First-principles data

Compound	Space group	System	Theory	Maximum local spin moment [Bohr magnetons]
tetragonal UNI	P4/nmm, #129	2D form, 1 layer	HISS	1.636